Calculations on gaseous TaCl4(OEt)⁺ (doublet, cation of: tetrachloro(ethoxo)tantalum) with ωB97X-D3(BJ) yield a shortest central atom–ligand distance d(Ta–Cl) of 2.242 Å, a max. central atom-ligand distance d(Ta-Cl) of 2.424 Å, a distance between Ta and O of 1.773 Å, a smallest chlorine–tantalum–chlorine angle of 63 deg, a largest Cl–Ta–Cl bond angle of 143 deg and a minimum bond angle θ(Cl–Ta–O) of 105 deg.
With ωB97X-D3(BJ), we obtain for gaseous TaCl4(NHtBu) (name: (tert-butylamido)tetrachlorotantalum) a shortest central atom–ligand distance d(Ta–Cl) of 2.309 Å, a max. central atom-ligand distance d(Ta-Cl) of 2.337 Å, a distance between Ta and N of 1.907 Å, a smallest chlorine–tantalum–chlorine angle of 87 deg, a largest Cl–Ta–Cl bond angle of 170 deg and a minimum bond angle θ(Cl–Ta–N) of 93 deg.